DFT results

We ran r²SCAN on HSE06 geometries on a Cd–Ca defect pair (Cd_Ga–Ca_Ga) in hexagonal gallium(III) nitride (charge +1, spin 3/2, about C1 symmetry, nucleus: Ga with 4 N at 1.92 to 1.96 Å, 1.96 Å from the atom with the most spin, the higher in isotropic coupling's size of 2 such) (remark: a state with opposed spins is lower; the ground state is unsure; the isotropic part lacks core polarization; in a test radical the isotropic part was over 25% off the all-electron value) and found that its gallium-69 contact hyperfine constant is -31.5 MHz and its b(⁶⁹Ga) (axial hf term, A∥ = a + 2b) is 0.83 MHz.